DFT results

## Hf3Cu4Si2 in #189, (10-10)-oriented surface, 16.2 Å thin film
r2SCAN+SOC results
work function φ: 3.51 eV

## Sc3Ru2Au in #123, (110)-oriented surface, 9.2 Å thin film
MGGAC results
work function φ: 4.13 eV

## MgIn2Ga2 in #127, (100)-oriented surface, 10.8 Å thin film
BEEF-vdW results
work function φ: 4.28 eV

## TaRh in P4/mmm, (101) surface, 4.6 Å film
r2SCAN+SOC results
work function φ: 4.66 eV

## ScCo2 in #194, (10-10)-oriented surface, 8.2 Å thin film
HSE06 results
work function φ: 3.50 eV

## Pt4PdZn5 in #123, (110)-oriented surface, 8.0 Å thin film
MS0 results
work function φ: 4.69 eV

## ScFeSi in #139, (100)-oriented surface, 9.6 Å thin film
PBEsol results
work function φ: 4.30 eV

## PdCu3 in #139, (100)-oriented surface, 9.2 Å thin film
TM results
work function φ: 4.79 eV

## Hf2NiCu3Al2 in P3m1, (11-20) surface, 6.2 Å film
r2SCAN results
work function φ: 4.65 eV

## FeIr5In4 in #123, (101)-oriented surface, 11.9 Å thin film
HSE06 results
remark: doubtful
work function φ: 4.24 eV

## LaAg3In2 in P63/mmc, (10-10) surface, 4.1 Å film
vdW-DF3-opt1 results
work function φ: 4.05 eV

## Ra2AuO3 in #71, (001)-oriented surface, 20.1 Å thin film
r2SCAN+SOC results
work function φ: 1.30 eV

## ordered Hf0.8Ti0.2N in #87, (110)-oriented surface, 14.9 Å thin film
PBEsol results
work function φ: 2.77 eV

## SrCa5Zn6 in #65, (010)-oriented surface, 7.8 Å thin film
rev-vdW-DF2 results
work function φ: 3.30 eV

## TiAgCuAl in P4mm, (110) surface, 4.0 Å film
r2SCAN results
work function φ: 4.26 eV

## TaCo2Al5 in #139, (100)-oriented surface, 5.8 Å thin film
r2SCAN results
work function φ: 4.63 eV

## VWMoRu in F-43m, (110) surface, 10.8 Å film
HSE06 results
work function φ: 4.85 eV

## BaPdAg2 in #166, (10-10)-oriented surface, 8.0 Å thin film
HSE06 results
remark: doubtful: the cells may differ in a second way, such as a distortion that only some of them made, so their differences needn't come from the stated change
work function φ: 3.38 eV

## TiAg2Cu3Al4 in #8, (010)-oriented surface, 4.1 Å thin film
WC results
work function φ: 4.22 eV

## RhCu4Zn5 in #123, (110)-oriented surface, 4.2 Å thin film
BEEF-vdW results
work function φ: 4.70 eV

## Y2Ni2Se in R-3m, (10-11) surface, 13.4 Å film
PBEsol results
work function φ: 2.84 eV

## Hf3Se in Cmcm, (110) surface, 10.1 Å film
vdW-DF-cx results
work function φ: 3.71 eV

## LaSc2Ga2 in #139, (100)-oriented surface, 6.6 Å thin film
LDA results
work function φ: 3.28 eV

## ZrMoS2Te2 in #8, 2D slab, thickness of 2 layers
LDA results
remark: doubtful
work function φ: 5.89 eV